{"compound": "CO₄Si", "space_group": "Cc, no. 9", "system": "(0 1 0)-oriented surface, 11.7 Å film", "method": "PBE0@PBE", "electron affinity χ [eV]": 4.1}